[ωB97M-V/C-PCM//B3LYP-D4] hydrolytic cleavage of the silicon–oxygen bond of the SiO₂ model compound Si(OH)₃-OSi(OH)₃ by H₃O⁺ in aqueous acid, 4 additional explicit H₂O, etchant at 1 mol L⁻¹, associative reaction path (remark: this method missed its lab check; probably too high, as the hydronium must stay beside the bond): Gibbs energy barrier at 25 °C (largest rise from the reactants or any minimum reached first) = 81.6 kJ/mol, log10 of the Eyring rate per bond in s⁻¹ (25 °C, 1 mol/L of etchant) = -1.5
[r²SCAN-D4/SMD//B3LYP-D4] OH⁻-induced Si–N bond scission at the SiF₂-NH unit of the silicon nitride model ring SiF₂NH(SiH₂NH)₂ in water, 3 additional explicit waters, etchant concentration 1 mol/L, associative mechanism, alternative to the lowest-energy path located (remark: this method missed its lab check; ωB97M-V's Si-N barriers are far below those from measured etch rates): Gibbs energy barrier at 25 °C (largest rise from the reactants or any minimum reached first) = 49.4 kJ/mol
[LC-ωPBE-D3(BJ)/SMD//B3LYP-D4] aqueous silicon nitride etch step in which water breaks the Si-N bond of the model cluster Si(NH₂)₂F-NHSiH₃ with the help of ethylene diamine, 3 additional explicit H₂O, etchant at 1 mol L⁻¹, associative reaction path (remark: this method missed its lab check; probably overstates the barrier, as another protonated group would leave first; ωB97M-V's Si-N barriers are far below those from measured etch rates): Gibbs energy barrier at 25 °C (largest rise from the reactants or any minimum reached first, even off the path) = 51.4 kJ/mol, log10 of the Eyring rate per bond in s⁻¹ (25 °C, 1 mol/L of etchant) = 3.8
[ωB97M-V/C-PCM//B3LYP-D4] wet chemical oxidation of the Ge-Si bond in SiGe (cluster model Ge(GeH₃)₂(OH)-SiH₃) by HO₂⁻ in water, 3 extra explicit H2O, [etchant] = 1 M, multistep oxidation pathway (remark: this method missed its lab check; a lower path may exist; ωB97M-V's barriers for Ge and SiGe are far above those from measured etch rates): Gibbs energy barrier at 25 °C (largest rise from the reactants or any minimum reached first) = 30.6 kJ/mol, log10 of the Eyring rate per bond in s⁻¹ (25 °C, 1 mol/L of etchant) = 7.4
[LC-ωPBE-D3(BJ)/SMD//B3LYP-D4] reaction of the Ga₂O₃ model cluster Ga(OH)₂(H₂O)-OGa(OH)₂(H₂O) with two molecules of HF in water that breaks the Ga–O bond, microsolvated by 3 additional H2O, c(preassociated etchant) = 1 mol/L, entering ligand first adds to the metal center (remark: this method missed its lab check; the metal has fewer neighbors than in many solids, so may react far more easily than its film; the metal may hold too few waters; ωB97M-V's barriers on metals are below measured ones; forms with a further bridge, which can be much lower, were left out): Gibbs energy barrier at 25 °C (largest rise from the reactants or any minimum reached first) = 47.8 kJ/mol, log10 of the Eyring rate per bond in s⁻¹ (25 °C, 1 mol/L of preassociated etchant) = 4.4
[LC-ωPBE-D3(BJ)/SMD//B3LYP-D4] scission of the Si-N bond of Si(NH₂)₂F-NHSiH₃ (a Si3N4 model cluster) by HF₂⁻ in aqueous solution, 3 additional explicit H₂O, etchant at 1 mol L⁻¹, associative reaction path (remark: this method missed its lab check; probably overstates the barrier, as another protonated group would leave first; another path, with a much lower barrier, may be taken instead; ωB97M-V's Si-N barriers are far below those from measured etch rates): Gibbs energy barrier at 25 °C (largest rise from the reactants or any minimum reached first) = 62.2 kJ/mol, log10 of the Eyring rate per bond in s⁻¹ (25 °C, 1 mol/L of etchant) = 1.9
[LC-ωPBE-D3(BJ)/SMD//B3LYP-D4] aqueous-phase Si–N bond breaking by HF in silicon nitride modeled by the SiF₃-NH₂ cluster, 3 additional explicit H₂O, etchant at 1 mol L⁻¹, associative reaction path (remark: this method missed its lab check; ωB97M-V's Si-N barriers are far below those from measured etch rates): Gibbs energy barrier at 25 °C (largest rise from the reactants or any minimum reached first) = 76.9 kJ/mol, log10 of the Eyring rate per bond in s⁻¹ (25 °C, 1 mol/L of etchant) = -0.7
[LC-ωPBE-D3(BJ)/SMD//B3LYP-D4] aqueous cleavage of the Si-Si bond of SiH(OSiH3)2-SiH3 (a cluster model of silicon's native oxide) by HF, 3 additional explicit waters, etchant concentration 1 mol/L, associative mechanism, alternative to the lowest-energy path located (remark: this method missed its lab check): Gibbs energy barrier at 25 °C (largest rise from the reactants or any minimum reached first) = 103.2 kJ/mol
[PBE0-D3(BJ)/SMD//B3LYP-D4] rupture of the Si–Si bond in SiH(SiH₃)₂-SiH₃ (a cluster representing silicon) by hydrolysis in aqueous medium with H₃PO₄ as promoter, 3 additional explicit H₂O, etchant at 1 mol L⁻¹, associative reaction path (remark: this method missed its lab check): Gibbs energy barrier at 25 °C (largest rise from the reactants or any minimum reached first) = 161.4 kJ/mol, log10 of the Eyring rate per bond in s⁻¹ (25 °C, 1 mol/L of etchant) = -15.5
[ωB97M-V/SMD//B3LYP-D4] cleavage of the Ge–Ge bond in the Ge cluster model GeH(GeH₃)(OH)-GeH₃ by aqueous OH⁻, adduct-free direct alternative to the lowest reaction path identified, at 1 M etchant with 3 more explicit waters (remark: this method missed its lab check; ωB97M-V's barriers for Ge and SiGe are far above those from measured etch rates): Gibbs energy barrier at 25 °C (largest rise from the reactants or any minimum reached first) = 78.8 kJ/mol
[PBE0-D3(BJ)/SMD//B3LYP-D4] the aqueous oxidation of the Si-Si bond of Si(SiH3)(OH)2-SiH3 (a cluster model of silicon) by peracetic acid with HF, 3 further explicit waters, etchant at 1 mol/L, its parts already together, multistep oxidation (remark: this method missed its lab check): Gibbs energy barrier at 25 °C (largest rise from the reactants or any minimum reached first) = 65.7 kJ/mol, log10 of the Eyring rate per bond in s⁻¹ (25 °C, 1 mol/L of preassociated etchant) = 1.3
[ωB97M-V/SMD//B3LYP-D4] aqueous silicon–hydrogen bond oxidation in the Si(GeH₃)₂(SiH₃)–H cluster model of SiGe with H₂O₂ as the oxidant, 3 additional explicit water molecules, 1 M etchant, single-step oxidation, alternative to the lowest pathway found (remark: this method missed its lab check; probably too high, as this functional overestimates saddles with a long O-O bond): Gibbs energy barrier at 25 °C (largest rise from the reactants or any minimum reached first) = 178.5 kJ/mol
[LC-ωPBE-D3(BJ)/SMD//B3LYP-D4] HF-induced Ge–O bond rupture in the germanium model cluster GeH₂(GeH₃)–OH in aqueous media, 3 additional explicit H₂O, etchant at 1 mol L⁻¹, associative reaction path (remark: this method missed its lab check): Gibbs energy barrier at 25 °C (largest rise from the reactants or any minimum reached first) = 64.0 kJ/mol, log10 of the Eyring rate per bond in s⁻¹ (25 °C, 1 mol/L of etchant) = 1.6
[LC-ωPBE-D3(BJ)/SMD//B3LYP-D4] aqueous-phase Si–O bond scission by H₃PO₄ + H₃O⁺ in the SiO₂ model cluster Si(OSiH₃)₃-OH, with 3 extra water molecules treated explicitly, 1 mol L⁻¹ preassembled etchant, via an associative pathway (remark: this method missed its lab check): Gibbs energy barrier at 25 °C (largest rise from the reactants or any minimum reached first) = 53.2 kJ/mol, log10 of the Eyring rate per bond in s⁻¹ (25 °C, 1 mol/L of preassociated etchant) = 3.5
[r²SCAN-D4/SMD//B3LYP-D4] aqueous-phase Si–Ge bond scission by HF + H₃O⁺ in the SiGe model cluster Si(GeH₃)(OH)₂-GeH₃, with 3 extra water molecules treated explicitly, 1 mol L⁻¹ preassembled etchant, via an associative pathway (remark: this method missed its lab check; ωB97M-V's barriers for Ge and SiGe are far above those from measured etch rates): Gibbs energy barrier at 25 °C (largest rise from the reactants or any minimum reached first) = 73.5 kJ/mol, log10 of the Eyring rate per bond in s⁻¹ (25 °C, 1 mol/L of preassociated etchant) = -0.1
[ωB97M-V/SMD//B3LYP-D4] In–O bond cleavage in In(OH)₂(H₂O)-OIn(OH)₂(H₂O) (In₂O₃ cluster model) by HF₂⁻ and NH₄⁺ in aqueous solution, explicit solvation by 3 further H2O, 1 mol/L etchant with its constituents already together, a pathway other than the lowest identified, initiated by coordination of the new group to the metal (remark: this method missed its lab check; the metal has fewer neighbors than in many solids, so may react far more easily than its film; the metal may hold too few waters; ωB97M-V's barriers on metals are below measured ones; forms with a further bridge, which can be much lower, were left out): Gibbs energy barrier at 25 °C (largest rise from the reactants or any minimum reached first) = 52.8 kJ/mol